{"compound": "monoclinic gallium oxide", "system": "fluorine–lithium defect pair (FO–LiGa), charge +1, spin 1, on the Ga site with 4 O at a mean 1.84 Å and the O site with 3 Ga at a mean 1.91 Å, about Cs symmetry, nucleus: Ga with 4 O at 1.83 to 1.86 Å, 3.27 Å from the atom with the most spin", "method": "PBEsol on HSE06 geometries", "remark": "the sign means little, as η is near 1", "⁶⁹Ga quadrupolar coupling constant CQ [MHz]": -16.2}
{"compound": "wurtzite GaN", "space_group": "P63mc", "system": "Cd on Ga's site next to F on N's site, charge 0, spin 1/2, about C1 symmetry, nucleus: Ga with 4 N at 1.93 to 1.96 Å, 3.12 Å from the atom with the most spin", "method": "HSE06", "remark": "this charge is never the stable one", "⁶⁹Ga quadrupolar coupling constant CQ [MHz]": 3.06, "asymmetry of the EFG tensor": 0.86, "N↑ − N↓ in the atom's Voronoi cell [electrons]": 0.010, "l = 0 projected spin population in the atom's PAW sphere [electrons]": 0.004, "net p-electron spin within the atom's projector augmented-wave sphere [electrons]": 0.004, "d-orbital spin population in the atom's PAW sphere [electrons]": 0.002}